trigonal MgYIr₂Ga₂ (P3̄m1), -1% isotropic strain within the (0001) plane by DFT-r2SCAN => frequency of the lowest Γ-point optical mode (negative values denote imaginary frequencies) 75.60 1/cm
Ta2NbRu6Pt3 (C2/m), at 8 GPa by DFT-r2SCAN => frequency of the lowest Γ-point optical mode (negative values denote imaginary frequencies) 99.66 1/cm
rhombohedral Ba₂In₃Ge (R3̄m) by DFT-r2SCAN => frequency of the lowest Γ-point optical mode (negative values denote imaginary frequencies) 32.46 1/cm
chalcopyrite CuGaSe₂, +1% (100) biaxial strain, out-of-plane dimension fixed by DFT-HSE06 => frequency of the lowest Γ-point optical mode (negative values denote imaginary frequencies) 64.98 1/cm
orthorhombic Cd₄SSe₃ (Pmn2₁), at 4.5 GPa by DFT-r2SCAN => frequency of the lowest Γ-point optical mode (negative values denote imaginary frequencies) 23.38 1/cm
Ga3In2P4Sb (Imm2), on the lattice of Ga3In2As4Sb by PET-MAD-S 1.6 (machine-learned potential) => frequency of the lowest Γ-point optical mode (negative values denote imaginary frequencies) 49.20 1/cm
monoclinic Mg₂Zn₂SnGeO₈ (C2/m) by rigid-ion Morse (force field) => frequency of the lowest Γ-point optical mode (negative values denote imaginary frequencies) 145.3 1/cm
InS (R-3m), -1% biaxial strain in the (0001) plane by r2SCAN+D3(BJ) => frequency of the lowest Γ-point optical mode (negative values denote imaginary frequencies) 48.81 1/cm